Computed values

1. Ru(CH3)Cl3(ads) → RuCl3(ads) + CH3(ads) on Ru(0001): harmonic transition-state theory on r²SCAN+rVV10//rev-vdW-DF2 (remark: the same calculation in rev-vdW-DF2 missed its lab check on barriers; further bonds break past the saddle) base-10 logarithm of the forward reaction rate constant in s⁻¹ at 200 °C 8.3, base-10 logarithm of the forward reaction rate constant in s⁻¹ at 300 °C 9.2, base-10 logarithm of the forward reaction rate constant in s⁻¹ at 400 °C 9.8, log10 of the backward rate constant in site⁻¹ s⁻¹ at 300 °C and unit coverages 9.4
2. reaction MoCp2Cl2* + AlH2* → MoCp2Cl* + AlH2Cl* on Mo(110): harmonic transition-state theory on rev-vdW-DF2 (remark: this method missed its lab check on barriers; the path may rise further; the barrier may be far too high, as the path may not begin at the reactant's lowest pose; only an estimate, as no saddle converged) log10 of the forward rate constant in s⁻¹ at 200 °C, per site at unit coverages 2.5, log10 of the forward rate constant in s⁻¹ at 300 °C, per site at unit coverages 4.2, log10 of the forward rate constant in s⁻¹ at 400 °C, per site at unit coverages 5.4, log10 of the backward rate constant in site⁻¹ s⁻¹ at 300 °C and unit coverages -22.2